DFT results

## rhombohedral BeCd3Hg3S7 (R3m)
PBE results
mh* (harmonic average over directions): 0.231 m_e

## rhombohedral Mg2BVO6 (R3)
PBE results
remark: doubtful
mh* (harmonic average over directions): 2.647 m_e